Computed values

PBEsol on r²SCAN+rVV10 geometries run on free-standing (111) slab of monoclinic (P21/c) ZrO2 with 6 cation layers, 2 substitutional Y (Zr site, central layers) and 1 V_O per 49 Å² supercell, clean slab (remark: not checked against measurements) finished: solution energy (taking up bixbyite Y2O3 and giving off monoclinic ZrO2) = 0.629 eV per Y, magnitude of the change on doping in the vacuum-level step = 0.22 eV